Computed values

monoclinic Y$_{2}$Cu$_{2}$O$_{5}$(010) surface (space group C2/m, No. 12), 5.8-Å-thick slab by PBEsol → ionization energy 4.38 eV
tetragonal YbNi$_{2}$P$_{2}$(100) surface (space group I4/mmm, No. 139), 9.6-Å-thick slab by r2SCAN (remark: doubtful) → density of states within about 0.2 eV of the Fermi level 1.216 states/eV per atom
tetragonal TiTaMo$_{2}$ (space group P4mm, No. 99), neutral Mo-on-Ti antisite defect (Mo$_{\mathrm{Ti}}$), 32-site supercell by r2SCAN+D3(BJ) → density of states within about 0.4 eV of the Fermi level 0.898 states/eV per atom
Y3ZnGa3Ge2 (space group P31m), neutral Y vacancy, 27-atom cell by PBEsol → density of states within about 0.4 eV of the Fermi level 0.377 states/eV per atom
tetragonal Y$_{2}$TeSe (space group P4mm, No. 99), neutral Y monovacancy (V$_{\mathrm{Y}}$) (next to 4 Se and 2 Te), 32-site supercell by OFR2 → density of states within about 0.4 eV of the Fermi level 0.509 states/eV per atom
TiNb3B4 (space group Pmm2), C substituting for B (site 4 of 4), 1 in 16 by HSE06 → substitution energy 0.97 eV
trigonal HfTi$_{2}$SnS$_{8}$ (space group P3m1, No. 156), neutral S monovacancy (V$_{\mathrm{S}}$) (site 6 of 8), 36-atom supercell, elemental reference states by rVV10 → defect formation energy 1.75 eV
hexagonal Laves phase Be$_{2}$Re(10$\bar{1}$0) surface, 3.8-Å-thick slab by PBEsol+SOC (remark: doubtful: it includes the strain energy of another functional's geometry) → surface energy 3.89 J/m2
rhombohedral Ti$_{2}$CSb(11$\bar{2}$0) surface (space group R$\bar{3}$m, No. 166), 4.8-Å-thick slab by PBEsol+DMFT → largest lasting moment of a d shell in the paramagnet 0.252 μB, largest instantaneous moment of a d shell 1.604 μB, mass enhancement of the quasiparticles 1.216
rhombohedral Sr$_{4}$SnO$_{6}$ (space group R$\bar{3}$c, No. 167), In replacing Sn (In$_{\mathrm{Sn}}$), 1 out of 4 by r2SCAN+rVV10 → net spin moment of the cell 1 μB, largest spin moment on one atom 0.118 μB
Sr2PtPd3Ga4 (space group P-4m2), Si substituting for Ga (site 1 of 3), 1 in 16 by r2SCAN → lattice constant a 4.423 Å, lattice constant c 10.13 Å, mean distance from the doped site to its 4 nearest neighbours 2.474 Å, change in volume per atom -0.428 %
NiV2Se4 (space group C2/m), (010) surface, 6.7 Å film by HSE06 → work function 5.15 eV